First-principles data

[r2SCAN meta-GGA] AgLaCaSeS2 (Pnma), (210) face: surface energy = 0.57 J/m2